Computed values

- TlLuS2 (R-3m): GW (G0W0@r2SCAN) calculated bandgap 2.11 eV
- BaIn2PaCl8 (Pmmm): HSE06 calculated bandgap 2.74 eV
- C10H21NO7Zn (P-1): HSE06 calculated bandgap 6.58 eV
- BaAg2CuF8 (I-4): HSE06 calculated bandgap 0.88 eV
- PbZnIn2O6 (R3): HSE06 calculated bandgap 1.88 eV
- Gd3Te2Se2 (C2/m): HSE06 calculated bandgap 0.00 eV
- Ti2Ru3Sn (P4/mmm): HSE06 calculated bandgap 0.00 eV
- Sr2CuAtO6 (C2/m): HSE06 calculated bandgap 0.00 eV
- BaBiSe2F (P4/nmm): HSE06 calculated bandgap 1.05 eV
- Zr3CS3 (P21/m): HSE06 calculated bandgap 0.00 eV
- BiPdF6 (Fm-3m): HSE06 calculated bandgap 0.00 eV
- KAmGeS4 (P21): r2SCAN+rVV10 calculated bandgap 0.39 eV
- K6Tl2Sb3 (C2/c): HSE06 calculated bandgap 0.51 eV
- RbAgLaBr5 (C2/c): HSE06 calculated bandgap 4.40 eV
- ZrNb4S8 (P63/mmc): HSE06 calculated bandgap 0.23 eV
- Sr2AgAuBi2 (P3m1): HSE06 calculated bandgap 0.00 eV
- Rb2NpCl4F2 (C2/m): r2SCAN+rVV10 calculated bandgap 1.82 eV
- Sr2Pd (Pnma): r2SCAN calculated bandgap 0.00 eV
- KNa4BiO5 (C2/m): HSE06 calculated bandgap 2.31 eV
- Y3Pd2Ge4 (C2/m): r2SCAN calculated bandgap 0.00 eV
- vanadium oxytrifluoride (Cm): HSE06 calculated bandgap 4.84 eV
- Zr2PtAl3 (R-3m): r2SCAN calculated bandgap 0.00 eV
- TlNiTeO6 (P42nm): HSE06 calculated bandgap 1.17 eV
- AgPd2S4 (Fd-3m): HSE06 calculated bandgap 0.00 eV